formula & symmetry & system & theory & remark & vertical photoionization energy (electron release from charge -4) [eV] \\
\hline
monoclinic HfO2 & P21/c & Rh on Hf's site, net spin 0 μB at charge -3 and 1 μB at charge -4, in a metastable form at charge -3 & DFT (r2SCAN) & a lower electronic state was found; one charge is never the lowest (negative U); such energies were too low in their lab check & 2.01 \\